| formula | method | result |
|---|---|---|
| sample 14 of the contact of amorphous Ti0.50Si0.50 on silicon with Si replaced by Sb at plane 3, site 4 (4 Si neighbours) | r2SCAN | volume change on adding the dopant 10.0 Å3; residual energy E_res after removing the dopant 0.00047 eV; residual volume change after dopant removal (absolute value) 0.16 Å3 |
| gallium impurity replacing the silicon atom at site 1 (surrounded by 4 Si) in atomic layer 2 of sample 3 of an amorphous Ti0.50(Si,Ge)0.50 contact to Si0.5Ge0.5 | r2SCAN (VASP, relaxed) | segregation energy with respect to a bulk site -0.381 eV; electron injection barrier shift 0.162 eV; volume change on adding the dopant -3.98 Å3 |
| Si⁰ → Si²⁺ → O hop of Se in Si(001)/SiO2 interface model B (entry 21, d_Si-Si = 2.35 Å, θ_Si-O-Si = 142°, strain ε = -6.0%) | PET-MAD (a learned potential) | total-energy change for the migration step 2.35 eV; migration barrier 2.81 eV |
| sample 1 of the contact of amorphous Ti0.50Si0.50 on silicon with Si replaced by B at plane 5, site 1 (4 Si neighbours) | r2SCAN (VASP, relaxed, k points: 4) | segregation energy with respect to a bulk site -0.556 eV; electron injection barrier shift 0.866 eV; volume change on adding the dopant -11.3 Å3 |